{"compound": "NaCaAsO4", "space_group": "Pnma", "method": "HSE06", "calculated energy band gap [eV]": 5.71}
{"compound": "AcSc(BO₃)₂", "space_group": "R-3", "method": "HSE06", "calculated energy band gap [eV]": 6.82}
{"compound": "Tl₃La₂CeTe₆", "space_group": "C2/m", "method": "HSE06", "calculated energy band gap [eV]": 1.31}
{"compound": "Cs₂Mn(AsO₄)(CO₃)", "space_group": "P2₁/m", "method": "r²SCAN+U", "calculated energy band gap [eV]": 2.13}
{"compound": "TiNi₂Ga₂", "space_group": "Pmmn", "method": "r²SCAN", "calculated energy band gap [eV]": 0.00}
{"compound": "Cs₂NiSF₆", "space_group": "I4/mmm", "method": "HSE06", "calculated energy band gap [eV]": 4.07}
{"compound": "CsFeP₂S₇", "space_group": "C2", "method": "HSE06", "calculated energy band gap [eV]": 2.17}
{"compound": "CsK2At3", "space_group": "P-3m1", "method": "HSE06", "calculated energy band gap [eV]": 3.95}